Calculations on a sheet of Sc2Ge2S5 (P-3m1, no. 164) (1-layer) with LDA yield an electron affinity of 5.27 eV. Calculations on the ordered Cd0.5Zn0.5O (010) surface (Pmc21, no. 26) (film 6.0 angstroms in thickness) with LDA yield an electron affinity of 5.43 eV. Calculations on the ordered K0.5Na0.5LiTe (110) surface (Pmma, no. 51) (film 9.3 angstroms in thickness) with HSE06 yield an electron affinity of 1.98 eV. Calculations on the (010) surface of Au2O3 (gold oxide) (Fdd2, no. 43) (film 6.4 angstroms in thickness) with PBEsol yield an electron affinity of 6.42 eV. Calculations on the (11-20) surface of CdZnS2 (P3m1) (7.9 Å film) with PBE0@PBE yield an electron affinity of 3.31 eV. Calculations on the WZ GaAs (11-20) surface (film 8.0 angstroms in thickness) with HSE06@PBE yield an electron affinity of 3.53 eV. When GaAs (F-43m) is measured, the electron affinity is 4.07 eV (300 K). Calculations on the (010) surface of AgBi2S3Br (P21/m) (4.0 Å film) with PBE+D3(BJ) yield an electron affinity of 4.02 eV. With PBE+D3, we obtain for a sheet of PbCdTe2 (R3m) (3 layers) (remark: doubtful) an electron affinity of 4.70 eV. With PBEsol, we obtain for the t-HfO2 (100) surface (film 10.7 angstroms in thickness) an electron affinity of 1.93 eV. As measured, HfO2 (phase not stated) has an electron affinity of 2.7 eV. Calculations on the quartz-type GeO2 (0001) surface (film 5.8 angstroms in thickness) with PBE+D3(BJ) yield an electron affinity of 6.16 eV. Calculations on the α-LiAlO2 (11-20) surface (R-3m, no. 166) (film 5.6 angstroms in thickness) with PBE yield an electron affinity of 2.54 eV. Calculations on the (0001) surface of Mo3TlTe3 (molybdenum thallium telluride) (P63/m, no. 176) (film 9.2 angstroms in thickness) with rSCAN yield an electron affinity of 4.44 eV.